When free carriers (electrons) in Ca<sub>3</sub>Ga<sub>2</sub>O<sub>6</sub> (I4/mmm, no. 139) is calculated with HSE06 + spin-orbit coupling, the highest power factor normalised by the relaxation time at 300 K is 3.1 ×10¹⁰ W/(m K² s), the highest power factor normalised by the relaxation time at 600 K is 9.0 ×10¹⁰ W/(m K² s) and the highest power factor normalised by the relaxation time at 900 K is 15 ×10¹⁰ W/(m K² s).

When free carriers (electrons) in BaTe<sub>3</sub>O<sub>8</sub> (C2/c, no. 15) is calculated with HSE06 + spin-orbit coupling, the highest power factor normalised by the relaxation time at 300 K is 14 ×10¹⁰ W/(m K² s), the highest power factor normalised by the relaxation time at 600 K is 29 ×10¹⁰ W/(m K² s) and the highest power factor normalised by the relaxation time at 900 K is 39 ×10¹⁰ W/(m K² s).

When p-type transport in hafnium germanate (I4<sub>1</sub>/amd, no. 141) is calculated with r2SCAN + spin-orbit coupling, the highest power factor normalised by the relaxation time at 300 K is 24 ×10¹⁰ W/(m K² s), the highest power factor normalised by the relaxation time at 600 K is 48 ×10¹⁰ W/(m K² s) and the highest power factor normalised by the relaxation time at 900 K is 58 ×10¹⁰ W/(m K² s).

We ran HSE06 + spin-orbit coupling on free carriers (electrons) in γ-stannous fluoride (P4<sub>1</sub>2<sub>1</sub>2, no. 92) and found that its highest power factor normalised by the relaxation time at 300 K is 9.4 ×10¹⁰ W/(m K² s), its highest power factor normalised by the relaxation time at 600 K is 30 ×10¹⁰ W/(m K² s) and its highest power factor normalised by the relaxation time at 900 K is 52 ×10¹⁰ W/(m K² s).

We ran r2SCAN + spin-orbit coupling on electrons in LiBa4CuO4(CO3)2 (I-42m) and found that its highest power factor normalised by the relaxation time at 300 K is 7.5 ×10¹⁰ W/(m K² s), its highest power factor normalised by the relaxation time at 600 K is 13 ×10¹⁰ W/(m K² s) and its highest power factor normalised by the relaxation time at 900 K is 17 ×10¹⁰ W/(m K² s).

We ran HSE06 + spin-orbit coupling on free carriers (electrons) in Cu<sub>2</sub>GaAlSe<sub>4</sub> (I-4, no. 82) and found that its highest power factor normalised by the relaxation time at 300 K is 1.5 ×10¹⁰ W/(m K² s), its highest power factor normalised by the relaxation time at 600 K is 4.7 ×10¹⁰ W/(m K² s) and its highest power factor normalised by the relaxation time at 900 K is 12 ×10¹⁰ W/(m K² s).

We ran r2SCAN + spin-orbit coupling on free carriers (electrons) in SbSe (Imm2, no. 44) (remark: The undoped crystal's own electrons and holes change the coefficient by 10 μV/K or more up to 10¹⁹ per cm³ at 300 K, up to 10²⁰ at 600 K and up to 10²⁰ at 900 K, and the second set's often at heavier doping and lower temperature too. Those values, of which some even have their sign reversed, hang on the overlap, and on giving electrons and holes the same relaxation time. r2SCAN can close a real gap. HSE06 gives these bands a gap of 0.02 eV) and found that its highest power factor normalised by the relaxation time at 300 K is 22 ×10¹⁰ W/(m K² s), its highest power factor normalised by the relaxation time at 600 K is 61 ×10¹⁰ W/(m K² s) and its highest power factor normalised by the relaxation time at 900 K is 98 ×10¹⁰ W/(m K² s).

We ran HSE06 + spin-orbit coupling on p-type transport in SrNbVO<sub>6</sub> (P3, no. 143) and found that its highest power factor normalised by the relaxation time at 300 K is 29 ×10¹⁰ W/(m K² s), its highest power factor normalised by the relaxation time at 600 K is 33 ×10¹⁰ W/(m K² s) and its highest power factor normalised by the relaxation time at 900 K is 31 ×10¹⁰ W/(m K² s).

When electrons in CsCl-type CsAu (Pm-3m) is calculated with HSE06 + spin-orbit coupling, the highest power factor normalised by the relaxation time at 300 K is 7.5 ×10¹⁰ W/(m K² s), the highest power factor normalised by the relaxation time at 600 K is 21 ×10¹⁰ W/(m K² s) and the highest power factor normalised by the relaxation time at 900 K is 39 ×10¹⁰ W/(m K² s).

When free carriers (electrons) in YAgF<sub>4</sub> (P4/mmm, no. 123) is calculated with HSE06 + spin-orbit coupling, the highest power factor normalised by the relaxation time at 300 K is 3.2 ×10¹⁰ W/(m K² s), the highest power factor normalised by the relaxation time at 600 K is 8.8 ×10¹⁰ W/(m K² s) and the highest power factor normalised by the relaxation time at 900 K is 16 ×10¹⁰ W/(m K² s).

When p-type transport in ErAgGe (P-62m, no. 189) is calculated with r2SCAN + spin-orbit coupling (remark: The undoped crystal's own electrons and holes change the coefficient by 10 μV/K or more up to 10²⁰ per cm³ at 300 K, up to 10²¹ at 600 K and up to 10²¹ at 900 K, and the second set's often at heavier doping and lower temperature too. Those values, of which some even have their sign reversed, hang on the overlap, and on giving electrons and holes the same relaxation time. r2SCAN can close a real gap. In the DFT code and without spin-orbit coupling, HSE06 gives these bands no gap), the highest power factor normalised by the relaxation time at 300 K is 4.7 ×10¹⁰ W/(m K² s), the highest power factor normalised by the relaxation time at 600 K is 12 ×10¹⁰ W/(m K² s) and the highest power factor normalised by the relaxation time at 900 K is 16 ×10¹⁰ W/(m K² s).

When holes in scheelite-type LuVO4 (I41/a) is calculated with r2SCAN + spin-orbit coupling, the highest power factor normalised by the relaxation time at 300 K is 18 ×10¹⁰ W/(m K² s), the highest power factor normalised by the relaxation time at 600 K is 32 ×10¹⁰ W/(m K² s) and the highest power factor normalised by the relaxation time at 900 K is 35 ×10¹⁰ W/(m K² s).

We ran r2SCAN + spin-orbit coupling on free carriers (electrons) in ZnAl<sub>2</sub>GeN<sub>4</sub> (I-42m, no. 121) and found that its highest power factor normalised by the relaxation time at 300 K is 2.2 ×10¹⁰ W/(m K² s), its highest power factor normalised by the relaxation time at 600 K is 6.0 ×10¹⁰ W/(m K² s) and its highest power factor normalised by the relaxation time at 900 K is 12 ×10¹⁰ W/(m K² s).

We ran r2SCAN + spin-orbit coupling on free carriers (electrons) in rock-salt lanthanum phosphide (remark: The undoped crystal's own electrons and holes change the coefficient by 10 μV/K or more up to 10¹⁹ per cm³ at 300 K, up to 10¹⁹ at 600 K and up to 10²⁰ at 900 K, and the second set's often at heavier doping and lower temperature too. Those values hang on the gap, and on giving electrons and holes the same relaxation time. r2SCAN usually makes a gap too narrow. HSE06 gives these bands a gap of 0.07 eV) and found that its maximum S²σ/τ at 900 K for abs(S) ≥ 100 μV/K is 37 ×10¹⁰ W/(m K² s).

We ran r2SCAN + spin-orbit coupling on free carriers (electrons) in BaZrN<sub>2</sub> (P4/nmm, no. 129) and found that its highest power factor normalised by the relaxation time at 300 K is 6.8 ×10¹⁰ W/(m K² s), its highest power factor normalised by the relaxation time at 600 K is 13 ×10¹⁰ W/(m K² s) and its highest power factor normalised by the relaxation time at 900 K is 21 ×10¹⁰ W/(m K² s).

When holes in Ag3CuS2 (I41/a) is calculated with r2SCAN + spin-orbit coupling (remark: The undoped crystal's own electrons and holes change the coefficient by 10 μV/K or more up to 10¹⁸ per cm³ at 900 K, and the second set's often at heavier doping and lower temperature too. Those values hang on the gap, and on giving electrons and holes the same relaxation time. r2SCAN usually makes a gap too narrow. HSE06 gives these bands a gap of 1.94 eV), the highest power factor normalised by the relaxation time at 300 K is 28 ×10¹⁰ W/(m K² s), the highest power factor normalised by the relaxation time at 600 K is 37 ×10¹⁰ W/(m K² s) and the highest power factor normalised by the relaxation time at 900 K is 43 ×10¹⁰ W/(m K² s).